{"formula": "β-Ga2O3(010), hydroxylated, terminal OH 5.8 nm⁻², bridging OH 5.8 nm⁻²", "case": "reaction O-H* + O-Ga(NMe2)2* → (O)2Ga(NMe2)* + HNMe2 (later ligand exchange; following O-H* + Ga(NMe2)3 → O-Ga(NMe2)2* + HNMe2; the grafted Ga is bonded to one O and one OH of the surface), surface supercell of 1.37 nm²", "xc": "rev-vdW-DF2//r2SCAN+rVV10", "remark": "not checked against measurements; other bonds change too", "reaction energy to the separated products [eV]": 0.80, "reaction energy to the adsorbed products, before desorption [eV]": 0.10, "desorption energy of the gas-phase product [eV]": 0.71}
{"formula": "clean (-111)-oriented monoclinic HfO2 surface", "case": "surface Hf atom (bonded to 6 O, and to F of the adsorbate; 1.1 Å below the adsorbate-free surface's top heavy atom) beside intact adsorbed CHF3, adsorption density 0.76 nm⁻²", "xc": "r2SCAN on r2SCAN+rVV10 geometries", "Bader effective charge of hafnium in the ground state [e]": 2.64, "final-state Bader charge of Hf, including the core-hole charge [e]": 2.78}
{"formula": "monoclinic ZrO2", "case": "pair made of a Sc atom occupying a Zr lattice site and a Si atom occupying a Zr lattice site, charge -1, C1 symmetry, local vibrational mode: the highest of 3", "xc": "RPBE at r2SCAN's lattice", "remark": "its lab check passed, but had no case like this", "harmonic frequency [1/cm]": 865}
{"formula": "the reactant complex of the gas-phase protolysis BBr2NH2 + NH3 → BBr(NH2)2 + HBr", "case": "singlet", "xc": "PW6B95-D3(BJ)//ωB97X-D3(BJ)", "remark": "not checked against measurements", "enthalpy relative to the separated reactants at 298 K [kJ/mol]": -37.5}
{"formula": "ordered Mg0.5Zn0.5O", "sg": "Pmc21", "case": "Ag atom occupying a Mg lattice site, ordered alloy", "xc": "HSE06 hybrid DFT", "zero-phonon energy for electron capture at a centre of charge 0 [eV]": 2.14, "dFC (electron capture, initial charge state 0) [eV]": 1.04, "mean phonon energy ħω for electron capture at q = 0 [meV]": 55, "Huang–Rhys factor S (lower bound, electron capture, q = 0)": 19.0, "classical electron capture barrier for charge state 0 [eV]": 0.29, "PL peak position for radiative electron capture by the 0 charge state [eV]": 1.10}
{"formula": "α-cristobalite SiO2(101) surface with 4.9 single silanol groups per nm²", "case": "C atom (in C2H6AlO; bonded to 3 H and O) of the adsorbed product of the step O-AlMe2* + N2O → O-AlMe(OMe)* + N2 (earlier: AlMe3 monomer binds at O-H and loses Me as CH4), adsorption density 0.61 nm⁻²", "xc": "r2SCAN ΔSCF on r2SCAN+rVV10 geometries", "remark": "not checked against measurements; the product may have lower forms", "C 1s core-level shift (CLS) referenced to C coordinated by 3 H and Al in the free AlMe3 molecule [eV]": 2.41, "initial-state contribution to ΔEB(C 1s), referenced to the C site with one Al and 3 H neighbors in Al(CH3)3(g) [eV]": 2.55, "final-state part of the C 1s binding-energy shift vs. C bonded to 3 H and Al in gas-phase TMA [eV]": -0.14}
{"formula": "AlN", "case": "Sr atom occupying an Al lattice site, charge +1, spin 1, about Cs symmetry, nucleus: N with 3 Al at 1.90 to 1.94 Å and 1 Sr at 2.30 Å, with the most spin, mean of 2 alike", "xc": "HSE06 hybrid DFT", "¹⁴N isotropic hyperfine coupling constant [MHz]": 12.4, "nitrogen-14 anisotropic hyperfine parameter (A∥ − a)/2 [MHz]": 18.2, "CQ(¹⁴N) [MHz]": 5.07, "quadrupolar asymmetry parameter ηQ": 0.03, "∫(ρ↑ − ρ↓) dV over the atom's Voronoi cell [electrons]": 0.767, "local s-channel spin population (PAW-sphere projection) [electrons]": 0.018}
{"formula": "TiSi", "sg": "Pnma", "case": "Rh migration by the vacancy mechanism, on Si's site, paired with a vacancy of Si, axes b < c < a, rich limits set by the pure elements or spontaneous vacancies, ignoring other compounds", "xc": "RPBE on r2SCAN geometries", "remark": "the same calculation in r2SCAN missed its lab check; an upper bound; diffusion in real samples may be far faster", "Ea for diffusion, equilibrium cv, Ti-rich [eV]": 2.90, "Ea for diffusion, equilibrium cv, Si-rich [eV]": 4.38}
{"formula": "a-InGaZnO (In:Ga:Zn = 1:4:1)", "case": "O atom (neighbours Ga at 1.86 Å (which has 5 O), Ga at 1.86 Å (3 O); 3.15 Å from the defect) at an O vacancy (charge 0; the missing O was bonded to 3 Ga; nearest metals Ga at 1.5 Å, Ga at 1.7 Å, Ga at 2.5 Å, Ga at 3.3 Å and Ga at 3.5 Å), 1 eV line broadening, absolute energy scale set by the measured peak of ZnO", "xc": "LAK with a full core hole on r2SCAN geometries", "remark": "such values missed their lab check; a learned potential made the glass", "location of the 5th of 5 maxima in the O K-edge absorption cross-section [eV]": 544.9}
{"formula": "reaction 1/2 [Cu(iPr-amd)]2(g) + [Al(CH3)2Cl]2(g) → Cu(s) + Al(iPr-amd)Cl2(g) + Al(CH3)3(g) + CH3(g)", "case": "iPr-amd: N,N'-diisopropylacetamidinate", "xc": "r2SCAN+rVV10//rev-vdW-DF2", "remark": "this method missed its lab check, putting depositions too far uphill", "reaction energy without zero-point or thermal corrections [eV]": 0.85, "ΔG_rxn (200 °C, each gas at 1 bar) [eV]": -0.50, "ΔG_rxn (300 °C, each gas at 1 bar) [eV]": -0.75, "ΔG_rxn (400 °C, each gas at 1 bar) [eV]": -1.00}
{"formula": "the reaction ZrI4* + AlCl2* → AlCl2I* + ZrI3* on Al-terminated D023-ZrAl3(110)", "xc": "r2SCAN+rVV10//rev-vdW-DF2", "remark": "the same calculation in rev-vdW-DF2 missed its lab check", "Ea relative to separately adsorbed reactants [eV]": 0.44}
{"formula": "polar orthorhombic (Pca21) ZrO2 with Ba on 3.12% of the cation sites and Ta on 6.25% of the cation sites", "case": "stress-free, one quasi-random Zr29Ta2BaO64 cell, lowest unconstrained path found for polarization reversal in 32 formula units", "xc": "DFT (PBEsol)", "remark": "not checked against measurements", "polarization switching barrier [meV per formula unit]": 32.3}
{"formula": "an extra Sb atom in phosphosilicate glass with one P to eight Si", "case": "charge -1, Fermi level at mid-gap, mean over cells' lowest sites", "xc": "PBEsol on r2SCAN geometries", "remark": "not checked against measurements; the glass is a bond-switching model", "formation energy in the Sb-rich limit (bulk Sb reference) [eV]": 3.63, "dissolution energy with respect to a free Sb atom [eV]": 0.53}
{"formula": "reaction Ti(CH3)2(Cp)* → Ti(CH3)2* + (Cp)* on Si/Ti-terminated C54-TiSi2(131) (axes a < b < c)", "xc": "harmonic transition-state theory on RPBE//rev-vdW-DF2", "remark": "a much lower path may exist; DFT didn't follow the whole path", "log10 of the forward rate constant in s⁻¹ at 200 °C": -2.9, "log10 of the forward rate constant in s⁻¹ at 300 °C": 0.0, "log10 of the forward rate constant in s⁻¹ at 400 °C": 2.0, "log10 of the reverse reaction rate per site in s⁻¹ at unit coverages and 300 °C": -5.9}
{"formula": "H/Si(100)-(2×1) (two H per dimer, one on each atom)", "case": "one impact of a neutral 50 eV Ar atom, incident at 55° from the normal, on a line that passes 1.07 Å from H 1.4 Å above the top and 1.85 Å from Si at the top, slab at 0 K, depths below the host's highest atom, negative above it", "xc": "r2SCAN molecular dynamics", "remark": "one trajectory, not a mean", "shortest projectile–atom distance in the 0.8 fs snapshot [Å]": 2.99, "shortest projectile–atom distance in the 5 fs snapshot [Å]": 2.40, "shortest projectile–atom distance in the 9.2 fs snapshot [Å]": 1.91, "shortest projectile–atom distance in the 13.5 fs snapshot [Å]": 1.68, "shortest projectile–atom distance in the 18.2 fs snapshot [Å]": 2.06, "shortest projectile–atom distance in the 23.1 fs snapshot [Å]": 2.09}
{"formula": "CuAu-I ordered In0.5Ga0.5As", "case": "pair made of a C atom occupying an As lattice site and a Te atom occupying an As lattice site, ordered alloy, ground-state structure in each charge state", "xc": "r2SCAN meta-GGA", "remark": "not checked against measurements", "defect relaxation volume for q = 0 [Å^3]": -15.5, "strain derivative of the formation energy in charge state 0 under tensile biaxial strain in the (001) plane [meV/%]": 51, "minimum strain derivative of the defect formation energy over orientations, uniaxial tension along [100] of the tetragonal cell, charge state 0 [meV/%]": 20, "max ∂E_form/∂ε for uniaxial stress along tetragonal [100], tension positive, maximum taken over orientations, charge state q = 0 [meV/%]": 30}
{"formula": "W", "sg": "Im-3m", "case": "ordered alloy with Ca on 1 of 16 W sites, neutral W15Ca cell of symmetry Pm-3m, in tension along [100], other stresses relaxed", "xc": "r2SCAN meta-GGA", "transverse strain ε_[010] under an applied tensile strain of 1% [%]": -0.3, "transverse strain ε_[010] under an applied tensile strain of 2.5% [%]": -0.7, "transverse strain ε_[010] under an applied tensile strain of 5% [%]": -1.4, "transverse strain ε_[010] under an applied tensile strain of 7.5% [%]": -2.0, "transverse strain ε_[010] under an applied tensile strain of 10% [%]": -2.7, "transverse strain ε_[010] under an applied tensile strain of 12.5% [%]": -3.5}
{"formula": "one hydrogen atom introduced into the amorphous Cu60Zr40 structure", "case": "single-cell value, site of lowest energy, neighbors Zr (2.03 Å), Zr (2.05 Å), Zr (2.10 Å), Zr (2.10 Å)", "xc": "r2SCAN meta-GGA", "remark": "a learned potential made the glass", "Bader charge on H [e]": -0.73, "partial atomic volume Ω_H (rough estimate) [Å^3]": 1.9, "change in supercell magnetic moment upon H insertion [μ_B]": -0.31, "largest displacement of any host atom (here Zr) [Å]": 0.08}
{"formula": "gaseous SO3", "case": "name: sulfur trioxide", "xc": "G0W0@ωB97X-D3(BJ)//ωB97X-D3(BJ)", "remark": "not checked against measurements", "negative of the energy of occupied level 6 relative to vacuum, counted from the highest, degenerate levels grouped [eV]": 20.9, "negative of the energy of occupied level 7 relative to vacuum, counted from the highest, degenerate levels grouped [eV]": 33.6, "negative of the energy of occupied level 8 relative to vacuum, counted from the highest, degenerate levels grouped [eV]": 37.2}
{"formula": "beryllium-doped GaAlAs2 (P-4m2) with [Be_Al] = 1.4×10²¹ cm⁻³ (12.5% of that sublattice)", "case": "ordered alloy supercell, periodic charge-neutral doping, pristine r2SCAN lattice constants, SOC not included", "xc": "HSE06 on r2SCAN geometries", "remark": "not checked against measurements", "p/NA": 1, "theoretical undoped band-gap energy Eg0 [eV]": 1.824}
{"formula": "the product complex of the gas-phase ligand exchange TaCl5 + GeH4 → TaHCl4 + GeH3Cl", "case": "singlet", "xc": "ωB97X-D3(BJ)", "ΔS(298 K, 1 bar) relative to separated reactants [J/(mol K)]": -126.0, "Hirshfeld charge of the first reactant fragment [e]": -0.13}
{"formula": "regular Ge-Ge bond plus N near the GeO2-on-Ge(001) interface", "case": "1.1 Å from interface 1 on the Ge side", "xc": "r2SCAN meta-GGA", "remark": "one site in one model; the defect moves or rebonds away from this site; includes a wider rearrangement of the stack; not checked against measurements", "binding energy relative to an isolated N atom with the Fermi level at the Ge valence band maximum (positive = bound) [eV]": 3.67, "Eb vs. free N atom (EF at Ge midgap, positive if bound) [eV]": 3.53}
{"formula": "MoS2/WS2/WS2 van der Waals heterostructure (bottom/middle/top) in the AbA/CaC/AcA configuration", "case": "stacking sequence read from the bottom up, capital letters denote anions, lattice-matched by strain", "xc": "optB86b-vdW", "remark": "not checked against measurements; this method probably binds layers somewhat too strongly", "binding energy per pair of adjacent layers [meV/Å^2]": 25.19}
{"formula": "a-InGaZnO (In:Ga:Zn = 1:3:6)", "case": "O atom (bonded to 1 Ga and 3 Zn; 3.95 Å from the defect) at an O vacancy with one H 4.0 Å away (charge -1; as H on metal; the missing O was bonded to 2 Ga and 2 Zn; the metals nearest to the vacant site are Ga at 1.3 Å, Zn at 1.8 Å, Zn at 2.0 Å, Zn at 3.1 Å and Ga at 3.6 Å)", "xc": "r2SCAN meta-GGA", "remark": "such values missed their lab check; a learned potential made the glass; metals trap two of the electrons, and in HSE06 such forms are almost never as stable as charge +1; includes a lasting rearrangement of the glass", "¹⁷O quadrupole coupling C_Q (eQV_zz/h) [MHz]": -2.65, "ηQ": 0.30}
{"formula": "gas-phase proton-transfer reaction Al(CH3)2Cl + HBr → Al(CH3)BrCl + CH4", "xc": "ωB97M-V//ωB97X-D3(BJ)", "ΔHr(T = 298 K) [kJ/mol]": -153.8, "ΔrG(100 °C, 1 bar) [kJ/mol]": -150.4, "ΔrG(200 °C, 1 bar) [kJ/mol]": -149.5, "ΔrG(300 °C, 1 bar) [kJ/mol]": -148.5, "ΔrG(400 °C, 1 bar) [kJ/mol]": -147.3}
{"formula": "initially bare Si0.5Ge0.5(100)-p(2×2) with buckled dimers after adsorption of 4.9 Cl per nm²", "case": "cell area 1.23 nm²", "xc": "r2SCAN+rVV10", "remark": "from a provisional projection; one random arrangement of the alloy", "mean back-bond ICOHP before the modification step for surface silicon that takes up 1 added Cl (only bonds to germanium and silicon that remain intact) [eV]": -5.56, "ICOHP averaged over the intact back bonds from surface Si carrying 1 added Cl to its Ge and Si neighbors, after modification [eV]": -5.17}
{"formula": "Si dangling bond (backed by two Si and one O) with added OH near the interface of HfO2/SiO2 on Si(001)", "case": "distance from interface 4 0.5 Å, within Si, underside (001) face adjoining SiO2", "xc": "HSE06 hybrid DFT", "remark": "one site in one model; the site was built around H, so may be tight; a lower structure may be missing; not checked against measurements", "E_bind (>0 = bound) relative to free OH•, charge 0 before and after [eV]": 5.17, "binding energy (bound if positive) w.r.t. the free OH radical, p-type limit with EF at the VBM of Si [eV]": 4.93, "energy to remove the bound OH as a free radical, with EF at mid-gap of Si [eV]": 5.17, "binding energy (positive if bound) relative to a free OH radical, Fermi level at the CBM of Si [eV]": 5.14}
{"formula": "GaN in the flat-layer P6_3/mmc-type hexagonal structure (planarity imposed), with Zn on 12.5% and Sn on 12.5% of cation sites", "case": "zero pressure, one Ga36Zn6Sn6N48 SQS", "xc": "DFT-LDA", "remark": "the same calculation in HSE06 missed its lab check", "theoretical energy gap (counting any defect levels) [eV]": 0.56}
{"formula": "gaseous Ni(PF3)", "case": "name: (trifluorophosphine)nickel", "xc": "binary-encounter-Bethe (BEB) theory on G0W0 levels//ωB97X-D3(BJ)", "remark": "not checked against measurements", "rate coefficient for ionization by electron impact (Maxwell–Boltzmann distribution, k_BT_e = 2 eV) [m³/s]": 6.5e-16, "rate coefficient for ionization by electron impact (Maxwell–Boltzmann distribution, k_BT_e = 3 eV) [m³/s]": 3.4e-15, "rate coefficient for ionization by electron impact (Maxwell–Boltzmann distribution, k_BT_e = 5 eV) [m³/s]": 1.6e-14, "rate coefficient for ionization by electron impact (Maxwell–Boltzmann distribution, k_BT_e = 10 eV) [m³/s]": 7.2e-14}
{"formula": "freestanding Hf0.5Zr0.5O2 membrane with (100) faces and 6 cation layers, derived from the polar oIII polymorph (Pca2_1)", "case": "in-plane cell relaxed, areas from the as-cut cell, no adsorbates, polar axis along [001], Hf and Zr on alternating planes, faces identified by the as-cut polarization", "xc": "HSE06 on r2SCAN+rVV10 geometries", "remark": "not checked against measurements; the film left that phase as it relaxed, and what it became depends on the search; the k-mesh can miss a band edge", "electron affinity (EA) on the face with positive polarisation charge [eV]": 3.13, "depth of the conduction band minimum below the vacuum level of the negative polar face [eV]": 3.12}
{"formula": "gas-phase dissociative electron attachment e⁻ + Pd(NH2)(hfac) → Pd(hfac)⁻ + NH2", "case": "hfac: hexafluoroacetylacetonato", "xc": "B2GP-PLYP-D3(BJ)//ωB97X-D3(BJ)", "remark": "not checked against measurements", "reaction threshold energy from thermochemistry at 0 K [eV]": 0.15}
{"formula": "Al2O3 film on the Al0.25Ga0.75N(0001) substrate", "case": "Al atom (bonded to 4 O at 1.73 to 1.81 Å; 2.2 Å from the defect's centre; 2.6 Å into the amorphous Al2O3 from the interface at the Ga face (0001) of Al0.25Ga0.75N) at an O vacancy (charge +2; 3.0 Å into the amorphous Al2O3 from the interface at the Ga face (0001) of Al0.25Ga0.75N) in a stack", "xc": "r2SCAN ΔSCF on HSE06 geometries", "remark": "atoms' shifts narrowly missed their lab check; one small model of the interface; the glass has partly ordered; the frozen core made Al's shifts 12% off in test molecules; includes this model's interface dipole", "Al 2p XPS chemical shift relative to the average binding energy inside defect-free Al0.25Ga0.75N [eV]": 1.74}